DFT results

r²SCAN on r²SCAN+rVV10 geometries run on a free-standing (101) film of 6 cation layers cut from tetragonal (P42/nmc) ZrO2, indexed on a 3.6 × 3.6 × 5.2 Å cell, bare, doped with 1 Sn for Zr per 45 Å² cell, dopants in the second cation layer (remark: the same calculation in r2SCAN+rVV10 missed its lab check) finished: segregation energy from the film's middle (negative if favorable) = -0.037 eV per Sn